Calculations on solid GeI4 (molecular crystal, space group Pa-3, 8 formula units per primitive cell, hypothetical packing copied from the Si analogue) with rev-vdW-DF2 yield a mean r(Ge–I) of 2.550 Å and a closest approach of iodine atoms in different molecules of 4.04 Å.